Calculated properties

r2SCAN run on MnRh6Pd [P4/mmm] finished: product of resistivity and electron mean free path along the least favourable axis = 7.11 ×10⁻¹⁶ Ω m²
r2SCAN run on HfZrNb2Ge2 [I4mm, #107] finished: rigidity modulus = 68.3 GPa, elastic modulus (E) = 179 GPa, Poisson's ratio = 0.31, ρ_calc = 9.02 g/cm3, bulk modulus of elasticity = 154 GPa, universal anisotropy index A^U = 3.4
r2SCAN run on Ti2CoGa2 [I41/amd] finished: Ga 4p PDOS per atom integrated over occupied states = 2.5, barycentre of the filled part of the Ga 4p band referenced to the Fermi energy = -3.24 eV
r2SCAN run on Y3CuZn2 [Cmmm, #65] finished: real part of the dielectric constant at a wavelength of 633 nm = 0.29, imaginary relative permittivity (2nk) at 633 nm = 14
r2SCAN run on Nb2NiRh2 [C2/m, #12] finished: electric field gradient Vzz at Nb = 1.63 ×10²¹ V/m², ηQ(Nb) = 0.67, Nb quadrupolar coupling constant CQ (absolute value) = 12.6 MHz, maximum niobium nuclear quadrupole resonance (NQR) frequency = 2.02 MHz, electric field gradient Vzz at Ni = -2.43 ×10²¹ V/m², ηQ(Ni) = 0.90
r2SCAN+U run on Ba2FeRhO6 [Fm-3m, #225] finished: unscreened Drude ħω_p = 2.10 eV, energy of the lowest plasmon mode = 0.78 eV, width Δ(ħω) of the transparency band above the plasmon = 0.19 eV, total solar absorptance of an opaque surface = 73 %, visible light transmittance of a 10 nm film = 70 %, interband ε2 averaged over 800–2500 nm = 2.5
r2SCAN+U+rVV10 run on CaAg2MnBr6 [R-3, #148] finished: shortest Mn–Br distance = 2.70 Å, shortest Ag–Br distance = 2.78 Å, shortest Ca–Br distance = 2.88 Å
r2SCAN+U shifted to the HSE06 gap run on Fe2V(PO4)3 [C2/c, #15] finished: refractive index at 589 nm for light polarized nearly perpendicular to the ab plane = 1.82, refractive index at 589 nm for light polarized along b = 1.84, refractive index at 589 nm in a direction 4° from the a axis = 1.87
r2SCAN run on Y3Co4Ge4 [Immm] finished: Y 4d PDOS per atom integrated over occupied states = 2.2, barycentre of the filled part of the Y 4d band referenced to the Fermi energy = -2.63 eV, Co 3d PDOS per atom integrated over occupied states = 7.8, barycentre of the filled part of the Co 3d band referenced to the Fermi energy = -2.27 eV, Ge 4s PDOS per atom integrated over occupied states = 1.4, barycentre of the filled part of the Ge 4s band referenced to the Fermi energy = -9.06 eV
r2SCAN run on Ti4TaAl3 [P4/mmm, #123] finished: log-log slope of magnetic moment versus volume = 16.1, bulk modulus of elasticity = 124 GPa
r2SCAN run on Sc3Pd12Ga [P4/mmm, #123] finished: CIE 1976 lightness = 81, a* (CIELAB colour) = -2, CIELAB b* = -7, C*ab = 8
r2SCAN+U run on LiTb2FeO6 [R-3, #148] finished: conduction-band effective mass = 3.50 m0
r2SCAN+rVV10 run on ordered Rb2.5Li0.5Sb [P63/mmc, #194] finished: cell volume per atom = 44.7 Å³ per atom
r2SCAN run on YPt3B [P21/m, #11] finished: interband ε2 averaged over 800–2500 nm = 35
r2SCAN run on CaCm(PO4)2 [P-1] finished: net magnetisation = 6 μB per formula unit, net magnetization = 0.49 T, spin polarization at EF = 100 %
HSE06 run on LaY3Bi4 [Cmmm, #65] finished: calculated band gap = 0.00 eV
r2SCAN run on ZrRuAl3 [Pm-3m, #221] finished: mean Bader charge on zirconium atoms = 1.29 e, mean Bader charge on ruthenium atoms = -4.15 e, mean Bader charge on aluminum atoms = 0.95 e
r2SCAN run on Ba3Ga2SnGe [Imm2, #44] finished: reflectivity for light of wavelength 450 nm = 45 %, reflectivity for light of wavelength 550 nm = 45 %, reflectivity for light of wavelength 633 nm = 42 %, reflectivity for light of wavelength 650 nm = 43 %
r2SCAN run on Mg3Au2Zn2 [Cmmm, #65] finished: D(EF) = 0.28 per eV per atom
r2SCAN run on RbNaRu2O8 [P2/c, #13] finished: heat of formation = -1.17 eV per atom
r2SCAN run on PbTc(PO4)2 [C2/m] finished: magnetization M = 0.00 μB/atom
r2SCAN run on Sc3Al3C2O5 [P63/mmc, #194] finished: hole eff. mass (ab plane) = 0.39 m0
r2SCAN run on Ba3Ca4Sn4 [Immm, #71] finished: calculated band gap = 0.28 eV
r2SCAN run on WPd3Pt4 [I4/mmm, #139] finished: W 5d PDOS per atom integrated over occupied states = 4.7, barycentre of the filled part of the W 5d band referenced to the Fermi energy = -4.14 eV, Pd 4d PDOS per atom integrated over occupied states = 9.3, barycentre of the filled part of the Pd 4d band referenced to the Fermi energy = -2.96 eV, Pt 5d PDOS per atom integrated over occupied states = 8.9, barycentre of the filled part of the Pt 5d band referenced to the Fermi energy = -3.70 eV